First-principles data

| compound | symmetry | functional | result |
|---|---|---|---|
| BaCaZn | Cmcm | hybrid DFT (HSE06) | theoretical band gap 0.00 eV |
| tetragonal Al16C8SeS7 | No. 82 | r²SCANh | theoretical band gap with spin-orbit coupling 2.51 eV; density 2.82 g/cm³; energy above competing phases 3 meV/atom |